Calculated properties

## substrate-free Hf$_{0.5}$Zr$_{0.5}$O$_{2}$ film 6 cation layers thick, cut parallel to the (110) plane of the tetragonal P42/nmc crystal, Miller indices referred to a 3.6 × 3.6 × 5.2 Å cell, alternating Hf and Zr planes, 1 O each replaced by 2 F per surface per 26 Å² cell
r²SCAN on r²SCAN+rVV10 geometries results
remark: not checked against measurements; the bare film is only metastable; it may have no barrier to the lower form; only metastable
energy change from the bare film (per O replaced by 2 F, taking up HF and giving off H2O, negative if favorable): -2.725 eV